Computed values

A F_O-F_O pair in monoclinic ZrO2 (space group P2_1/c) (charge +1, spin 1/2, on the O site with 3 Zr at a mean 2.09 Å and the O site with 3 Zr at a mean 2.09 Å, about C1 symmetry, nucleus: Zr with 7 O at 2.07 to 2.27 Å, 3.28 Å from the atom with the most spin) was studied in PBEsol on HSE06 geometries (remark: hardly checked against measurements for such a metal; the orbital term is left out, and may be large; the isotropic part lacks core polarization), where its anisotropic component (A∥ − A_iso)/2 of the ⁹¹Zr hyperfine tensor equals -4.84 MHz.